DFT results

## orthorhombic WPtS$_2$Se$_2$ (Imm2)
PBE results
V/N: 22 Å³/atom